DFT results

With r2SCAN on HSE06 geometries, we obtain for a pair made of magnesium on the aluminum site and sulfur on the nitrogen site in 2H-aluminium nitride (charge +1, spin 1/2, about Cs symmetry, nucleus: N with 4 Al at 1.86 to 1.90 Å, 2.96 Å from the atom with the most spin, mean of 2 alike) a quadrupole coupling eQVzz/h of ¹⁴N of -0.08 MHz and a net spin on the atom (in its Voronoi cell) of 0.032 electrons.